Crystal, Space group, Theory, Hole polaron effective mass [m0]
gamma′-V2O5, Pnma, DFT (r2SCAN), 5.9
MgBe2S3, Cc, DFT (r2SCAN), 1.4
As2Te2O9, Cc, DFT (r2SCAN), 12
Cu2InAlSe2S2, C2, DFT (r2SCAN), 1.4
ordered In0.75Al0.25P, P-43m, DFT (r2SCAN), 0.62
FSTb, P4/nmm, DFT (r2SCAN), 0.99
PbIn2S4, Pnma, DFT (r2SCAN), 2.3
ordered AgGaTe1.5S0.5, C2, r2SCAN+rVV10 and r2SCAN, 0.34
Bi2Ca4O, I4/mmm, r2SCAN+rVV10 and r2SCAN, 0.39
AlTaO4 (aluminum tantalate), Pnc2, DFT (r2SCAN), 6.6
Sc(HCO2)3 (scandium formate), R-3c, r2SCAN+rVV10 and r2SCAN, 12
Ga2Mg3S6, R3, DFT (r2SCAN), 4.6